With r²SCAN+rVV10 with HSE06 band edges, we obtain for a Mo-on-Ge substitution in Ge4Se3S [P-1, no. 2] (chemically ordered alloy, 2i lattice site, coordination shell of 1 S and 2 Se with mean radius 2.53 Å) (remark: such peaks were too low in GaN) a photoluminescence peak energy for radiative recombination of a conduction-band electron with the defect in charge state +1 of 0.53 eV.
With r²SCAN with HSE06 band edges, we obtain for an Au-on-Al substitution in InAl3As4 [P-43m, no. 215] (chemically ordered alloy) (remark: such peaks were too low in GaN) a vertical emission energy for radiative hole capture by the -2 state of 1.10 eV.
Calculations on interstitial Mn in Si2CN4 [Aea2] with r²SCAN with HSE06 band edges (remark: a lower state may be missing; such peaks were too low in GaN) yield a vertical emission energy for radiative hole capture by the 0 state of 1.28 eV.
With r²SCAN with HSE06 band edges, we obtain for a Cr-on-In substitution in InAlP2 [P-4m2, no. 115] (remark: such peaks were too low in GaN; this method missed its lab check on levels) a vertical emission energy for radiative hole capture by the -1 state of 1.12 eV.
With r²SCAN with HSE06 band edges, we obtain for a Mn-on-In substitution in InAl3P4 [P-43m, no. 215] (chemically ordered alloy) (remark: such peaks were too low in GaN; this method missed its lab check on levels) a photoluminescence peak energy for radiative recombination of a conduction-band electron with the defect in charge state 0 of 1.36 eV.
Calculations on a Cr interstitial defect in rhombohedral YOF with r²SCAN with HSE06 band edges (remark: a lower state may be missing; an unsure finite-size correction; such peaks were too low in GaN) yield a photoluminescence peak energy for radiative recombination of a conduction-band electron with the defect in charge state +3 of 1.66 eV.
Calculations on interstitial Pt in 1T-HfS2 [P-3m1] with r²SCAN+rVV10 with HSE06 band edges (remark: a lower state may be missing; such peaks were too low in GaN) yield a photoluminescence peak energy for radiative recombination of a conduction-band electron with the defect in charge state +2 of 0.70 eV.
With r²SCAN+rVV10 with HSE06 band edges, we obtain for a B-on-Se substitution in MgZnSe2 [P-4m2, no. 115] (chemically ordered alloy) (remark: such peaks were too low in GaN) a vertical emission energy for radiative hole capture by the -1 state of 0.99 eV.
Calculations on a Rh-on-Te substitution in alpha-TeO2 with r²SCAN with HSE06 band edges (remark: such peaks were too low in GaN) yield a vertical emission energy for radiative hole capture by the -2 state of 1.43 eV.
Calculations on Sr on Zr's site in HfZrO4 [P-1] (an ordered alloy) with r²SCAN with HSE06 band edges + a polaron self-interaction correction (remark: a charge may not be stable; such peaks were too low in GaN) yield a photoluminescence peak energy for radiative recombination of a conduction-band electron with the defect in charge state -1 of 2.68 eV.
Calculations on Cd on Y's site in YAl3N4 [Cm] (an ordered alloy) with r²SCAN with HSE06 band edges (remark: such peaks were too low in GaN; this method missed its lab check on levels) yield a photoluminescence peak energy for radiative recombination of a conduction-band electron with the defect in charge state 0 of 1.97 eV.